Calculated properties

anisotropic Eliashberg theory in r²SCAN run on NiAl2 (Fm-3m) finished: superconducting temperature by anisotropic Eliashberg theory in r2SCAN = 0.0 K
Boltzmann equation in the hybrid HSE06 run on monoclinic ordered In0.125Ga0.875N (Cm) finished: ratio of the best direction's lattice thermal conductivity to the worst's at 300 K by the Boltzmann equation in HSE06 = 1.09, lattice thermal conductivity in its worst direction at 300 K by the Boltzmann equation in HSE06 = 95.03 W/(m K), mean width of the phonons, as a share of their frequency, at 300 K by the Boltzmann equation in HSE06 = 0.22 %, mean lattice thermal conductivity in HSE06 at 300 K = 100.4 W/(m K)